* MgAg$_4$Sn (No. 12): r2SCAN meta-GGA 11 component of the elastic stiffness tensor in Voigt notation 120 GPa, 12 component of the elastic stiffness tensor in Voigt notation 73.2 GPa, 13 component of the elastic stiffness tensor in Voigt notation 56.2 GPa, 22 component of the elastic stiffness tensor in Voigt notation 99.0 GPa, 23 component of the elastic stiffness tensor in Voigt notation 75.7 GPa, 33 component of the elastic stiffness tensor in Voigt notation 112 GPa
* Sr$_4$PdAu (No. 15): r2SCAN+rVV10 mean Bader atomic volume of strontium 32.9 Å3, mean Bader atomic volume of palladium 52.0 Å3, mean Bader atomic volume of gold 53.4 Å3